- Sn3CSi (space group R3m, rhombohedral): DFT (PBEsol) (remark: without LO-TO splitting) highest Γ-point phonon frequency 704 cm^-1